Calculated properties

crystal	symmetry	system	method	remark	result
a-InGaZnO4 (6.9 OH/nm²)	-	C atom (bonded to 2 C and N) of intact adsorbed aniline, adsorbed at a surface density of 0.86 × 10¹⁴ per cm²	PBEsol ΔSCF on r2SCAN+rVV10 geometries	its lab check passed, but had no case like this; one small patch, and a learned potential made the glass; the surface is metastable, as it has a lower form	carbon 1s ionisation energy referred to the adsorbate-free surface's vacuum level after calibration against a single measured line 291.02 eV
alpha-quartz SiO2	P3221	Cu_Si, charge -2, spin 1/2, about C2 symmetry, nucleus: O with 1 Si at 1.55 Å and 1 Cu at 1.87 Å, 1.87 Å from the atom with the most spin, mean of 2 alike	PBEsol on HSE06 geometries	-	¹⁷O hyperfine coupling (Axx + Ayy + Azz)/3 -19.0 MHz; b(¹⁷O) in A∥ = a + 2b -12.8 MHz; e²qQ/h for ¹⁷O -3.02 MHz; net unpaired spin inside the atomic Voronoi polyhedron 0.078 electrons